Calculated properties

compound	space group	system	method	remark	E_surf [J/m^2]	measured
zinc blende gallium(III) phosphide	-	(110) facet, 5.8-Å-thick slab	r2SCAN meta-GGA	-	0.97	surface energy = 1.5 J/m² (single crystal, (110) face, indentation bend fracture)
rhombohedral antimony	R-3m	(10-11) facet, 10.8-Å-thick slab	PET-OMAD-S (machine-learned potential)	-	0.33	-
B2 iron rhodium	-	(110) facet, 10.6-Å-thick slab	PET-OMat-S (machine-learned potential)	-	1.92	-
pyrite-type palladium diselenide	-	(010) facet, 6.3-Å-thick slab	PET-OMat-S (machine-learned potential)	-	0.19	-
MgCdTe2	P3m1	(11-20) facet, 4.6-Å-thick slab	DFT-LDA	doubtful: it includes the strain energy of another functional's geometry	0.33	-
GaAlAs2	Pmn21	(100) facet, 12.2-Å-thick slab	r2SCAN meta-GGA	-	0.79	-
ScAlCTe	R3m	(11-20) facet, 3.8-Å-thick slab	DFT (PBEsol)	-	0.24	-
LaSbTe	P4/nmm	(100) facet, 4.4-Å-thick slab	DFT (PBE)	-	0.46	-